Computed values

Calculations on O in place of one Ti atom 2.2 Å below the Ti(0001) surface (O relaxes off the site) with RPBE on rescaled rev-vdW-DF2 geometries (remark: the same calculation in rev-vdW-DF2 missed its lab check on pure metals; magnetic, but relaxed without spin; a whole plane shifted sideways, so it may depend on the slab's size; metastable, as a structure with a displaced host atom lies over 1 eV lower) yield an E_sub (O from H2O(g) − H2(g), Ti to Ti(s)) of -0.60 eV and a segregation energy E_seg with respect to the same type of site at a depth of 4.5 Å (negative if this site is favoured) of 0.20 eV.